Computed values

C32CuTa31 (Pm-3m, #221), no spin
functional: DFT-r2SCAN
mass density: 14.17 g/cm3
cohesive energy (E_coh): 8.34 eV atom⁻¹
DOS(EF): 0.335 per eV per atom

OsSbO4 (C2/c)
functional: DFT-r2SCAN
net magnetization: 0.0 μB per atom

ordered Ga0.5Al1.5Te3 (Pm, #6)
functional: r2SCAN+rVV10
formation energy from the elements: -0.5 eV atom⁻¹

cubic Mg2Sn
functional: DFT-r2SCAN
calculated band gap: 0.2 eV
measured: band gap 0.21 eV (antifluorite, 298 K)

Mg2OS (Pmmn)
functional: DFT-r2SCAN
G-modulus: 64 GPa
E: 158 GPa

Ni2Sc3Y3 (Pmc21, #26)
functional: DFT-r2SCAN
G-modulus: 20 GPa
E: 55 GPa

HfWC2 (P63/mmc)
functional: DFT-r2SCAN
G-modulus: 224 GPa
E: 547 GPa

Mg4O32PbSn3Te2Zn14 (C2, #5), substitutional Li impurity at the Zn site
functional: the study of a defect (r2SCAN, against HSE06's band edges, with one trapped carrier's self-interaction removed)
formation energy of the dopant with the Fermi level at midgap: 0.61 eV

GaMo4Nb2Sb (Pmmm, #47)
functional: DFT-r2SCAN
net magnetization: 0.0 μB per atom

Ge18RbTe2Y20 (Cmmm, #65)
functional: DFT-r2SCAN
formation energy from the elements: -1.0 eV atom⁻¹

Ca2ErO6Ta (Pc, #7)
functional: DFT-HSE06
remark: 4f levels left out
calculated Eg^dir: 6.17 eV

N5Y3 (P4/mmm, #123)
functional: DFT-r2SCAN
G-modulus: 32 GPa
E: 86 GPa

Ta5C3N (Cm)
functional: DFT-r2SCAN
formation energy from the elements: -0.8 eV atom⁻¹

Bi2SbTe3 (P-3m1, #164)
functional: r2SCAN+D4
volume per atom: 35 Å³/atom

VSb4S8 (I-4m2)
functional: DFT-r2SCAN
remark: the magnetic order is undecided
maximum local magnetic moment: 0.92 μB
saturation magnetization: 0.03 T
spin polarization ratio at the Fermi energy (absolute value): 100 %
FM stabilisation energy against the most favourable competing order: 2 meV per magnetic atom

G-phase Hf6Pd16Si7, (111) surface plane
functional: DFT-r2SCAN
surface formation energy: 1.9 J/m^2